{"compound": "HgLi₂SSe₃Si", "space_group": "Cm, #8", "method": "GW (G₀W₀@PBEsol)", "theoretical band gap [eV]": 2.36}
{"compound": "CdHg₃S₇Zn₃", "space_group": "R3m, #160", "method": "DFT (PBEsol)", "volume [Å³ per atom]": 22.6}
{"compound": "GaInSSe", "system": "sheet, biaxial strain ε∥ = +0.75%", "method": "r2SCAN meta-GGA", "theoretical band gap [eV]": 2.12}
{"compound": "Ge2HCl5", "space_group": "P21/c", "method": "r2SCAN meta-GGA", "remark": "doubtful: it includes the strain energy of another functional's geometry", "formation energy [eV per atom]": -0.84}